Computed values

double perovskite strontium aluminum niobate ((001) biaxial strain, ε = +3%) was studied in AM05, where its calculated smallest direct gap equals 2.909 eV.
chalcopyrite zinc tin antimonide (uniaxial [100] strain of +3%) was studied in HSE06 hybrid DFT, where its calculated smallest direct gap equals 0.360 eV, its strain-induced change in total energy equals 4.387 meV per atom and its uniaxial stress (+ tensile, − compressive) equals 1.549 GPa. In experiments on unstrained ZnSnSb2 (chalcopyrite, I-42d), the band gap is 0.4 eV.
Within DFT (PBEsol), monoclinic Ga<sub>8</sub>AsP<sub>3</sub>Sb<sub>4</sub> (space group C2) (at the lattice parameters of Al<sub>8</sub>AsP<sub>3</sub>Sb<sub>4</sub>) is found to have a calculated smallest direct gap of 0.449 eV.
monoclinic Se<sub>2</sub>Br (space group C2/m) (at the lattice parameters of Se<sub>2</sub>Cl) was studied in r²SCAN+D3(BJ), where its calculated smallest direct gap equals 1.193 eV.
Within rSCAN, cubic Ca<sub>3</sub>GeO<sub>5</sub> (space group P-43m) is found to have a calculated smallest direct gap of 3.219 eV.
C12H8AgN5O3 (space group C2, monoclinic) was studied in HISS, where its calculated smallest direct gap equals 3.819 eV and its direction-averaged hole mass m<sub>h</sub> (harmonic mean) equals 4.543 m_e.
Within HSE06 hybrid DFT, tetragonal SrPO<sub>3</sub> (space group I4/mmm) is found to have a calculated smallest direct gap of 3.499 eV and a median energy of optical excitations of 8.646 eV.
trigonal Sn<sub>4</sub>GeSi<sub>7</sub> (space group P3m1) was studied in HSE06 hybrid DFT (remark: doubtful: the gap is so narrow that the bands may be crossed or inverted), where its calculated smallest direct gap equals 0.364 eV.
orthorhombic cadmium zirconate (CdZrO<sub>3</sub>) (space group Pnma) (at the lattice parameters of CaZrO<sub>3</sub>) was studied in B3PW91, where its calculated smallest direct gap equals 4.366 eV.
Ga3Al5PAs7 (space group R3m) was studied in HSE06 hybrid DFT, where its calculated smallest direct gap equals 2.088 eV.
Within HSE06@PBE, monoclinic aluminum monotelluride (AlTe) (space group C2/m) is found to have a calculated smallest direct gap of 2.282 eV.
C6H6N2O2 (space group Pna21) (at 4 GPa) was studied in DSH, where its calculated smallest direct gap equals 5.285 eV.